[r2SCANh] Ag₁₆PdTa₁₅O₄₇F (P1): formation enthalpy = -2.14 eV/atom
[r2SCAN] NbC (P6₃/mmc): formation enthalpy = -0.62 eV/atom; vs experimental value: NbC (cubic, Fm-3m): formation enthalpy = -138.1 kJ/mol (298 K)
[r2SCAN] BaSrMg2Ta2N6 (Amm2): formation enthalpy = -1.32 eV/atom
[HSE06] Na4B2O5 (C2/c): formation enthalpy = -2.07 eV/atom
[r2SCAN] Li2Hf3N4 (P63/mmc): formation enthalpy = -1.61 eV/atom
[r2SCAN] SrSi₄O₉ (Ima2): formation enthalpy = -3.07 eV/atom
[r2SCAN+rVV10] Ca₄As₂O (Pnma): formation enthalpy = -1.83 eV/atom
[r2SCAN+rVV10] BaSnF₆ (R3̄): formation enthalpy = -3.43 eV/atom
[r2SCAN] Ga3P6N13 (R3m): formation enthalpy = -0.54 eV/atom
[r2SCAN] Na2Li9MgGeV11O36 (P1): formation enthalpy = -2.50 eV/atom
[r2SCAN] Gd2UO6 (P-3m1): formation enthalpy = -3.66 eV/atom
[r2SCAN] Sr₁₀Ni₅O₁₉ (C2/m): formation enthalpy = -2.25 eV/atom